Simulation summary

hexagonal CdIn3 (P6_3/mmc, hexagonal) by GGA-PBE (remark: doubtful) -> total density of states (TDOS) at EF 0.437 states/eV per atom
beta-tin-type InSb, (100)-oriented surface, 14.9 Å thick film by GGA-PBE -> total density of states (TDOS) at EF 0.529 states/eV per atom
delta-WN (P-6m2), (11-20) surface, 5.7 Å film by r²SCAN -> total density of states (TDOS) at EF 0.168 states/eV per atom
FeB-type TiSi, (010)-oriented surface, 7.2 Å thick film by LDA -> total density of states (TDOS) at EF 0.623 states/eV per atom
fcc Rh, (111)-oriented surface, 8.7 Å thick film by PBEsol+SOC -> total density of states (TDOS) at EF 1.409 states/eV per atom
BaSnGe2 (Cmcm), (001) surface, 5.2 Å film by revPBE+D3(BJ) (remark: doubtful) -> total density of states (TDOS) at EF 0.596 states/eV per atom
GeSe2, film, in (110) orientation,, ≈7-Å-thick layer by RPBE+D3 (remark: doubtful) -> total density of states (TDOS) at EF 0.353 states/eV per atom
orthorhombic PtNiSi2 (Pmc2_1, orthorhombic) by GGA-PBE -> total density of states (TDOS) at EF 0.240 states/eV per atom
WC-type MoN, (11-20)-oriented surface, 7.1 Å thick film by GGA-PBEsol -> total density of states (TDOS) at EF 0.701 states/eV per atom
orthorhombic PdSi, (001)-oriented surface, 9.1 Å thick film by GGA-PBEsol -> total density of states (TDOS) at EF 0.532 states/eV per atom
monoclinic AlBP2 (Cm, monoclinic) by GGA-PBEsol -> total density of states (TDOS) at EF 0.173 states/eV per atom
NiS (Fm-3m) by GGA-PBE -> total density of states (TDOS) at EF 0.703 states/eV per atom, average electron speed at the Fermi level 6.584 10⁵ m/s